According to r2SCAN+rVV10, InAlP2 in P-4m2 (+0.5% uniaxial strain along [001]) has an atomic volume of 22.8 Å3/atom. According to PET-OMAD-S (machine-learned potential), MgCdIn4S8 in F-43m has a G_VRH of 22.16 GPa, a polycrystalline Young's modulus (Hill) of 59.99 GPa, an elastic constant C11 of 84.78 GPa, an elastic constant C12 of 59.90 GPa, an elastic constant C44 of 32.61 GPa and a polycrystalline Poisson's ratio ν (Hill average) of 0.353. At the rigid-ion Morse (force field) level, Ba4CaO5 in I4/mmm shows a B_0 of 61 GPa. At the PET-OMat-S+D3(BJ) (machine-learned potential) level, arsenic selenide (As2Se3) in C2/m (+2% biaxial strain in (100), no Poisson relaxation) (remark: without LO-TO splitting) shows a highest phonon wavenumber at q = 0 (without LO–TO splitting) of 242 1/cm.